DFT results

| Compound | Case | Method | Remark | Result |
|---|---|---|---|---|
| amorphous ternary oxide containing gallium and zinc in a mole ratio of 5 to 1 | O atom (neighbours Ga at 1.81 Å (which has 4 O), Ga at 1.83 Å (5 O), Zn at 2.12 Å (5 O); 2.91 Å from the defect) at an O vacancy holding one H (charge +1; as H on metal; the missing O was bonded to 3 Ga; nearest metals Ga at 1.7 Å, Ga at 2.7 Å, Ga at 2.8 Å, Ga at 3.1 Å and Ga at 3.4 Å) | r²SCAN | not checked against measurements; a learned potential made the glass; without the cell's charged background, about 0.2 eV higher per unit of positive charge; with the core hole its sign may differ | initial-state O 1s binding energy relative to the average for oxygen in the defect-free film -0.45 eV; initial-state oxygen 1s core-electron binding energy minus that of the same atom without the defect -0.36 eV |
| bare (110)-oriented molybdenum surface | O atom (bonded to C and Ti) of intact adsorbed Ti(OiPr)4, surface concentration Γ = 0.65 nm⁻² | PBEsol ΔSCF on r2SCAN+rVV10 geometries | not checked against measurements; the hole is probably overscreened in this small cell; a charge-transfer final state, so the main line may lie higher | core-level O 1s binding-energy shift (relative to O bonded to C and Ti in gaseous Ti(OiPr)4, after adding the adsorbate-free surface's work function) -0.03 eV |
| a Ga dangling bond (backed by three N) with added F near the interface of Si3N4 on GaN(1-100) | 0.6 Å into the GaN from interface 1 | HSE | one site in one model; a metastable level; a lower structure may be missing; the passivant also bonds to other atoms; the carrier is trapped on other atoms nearby; this method missed its lab check | ε(+1/0) − E_VBM, GaN 1.13 eV |
| bare (110)-oriented tungsten surface | C atom (bonded to 3 H and C) of intact adsorbed butanal, surface concentration Γ = 0.88 nm⁻² | r2SCAN ΔSCF on r2SCAN+rVV10 geometries | its lab check passed, but had no case like this; the hole is probably overscreened in this small cell | C 1s binding energy (referenced to the Fermi level, calibrated to one measured line) 285.05 eV |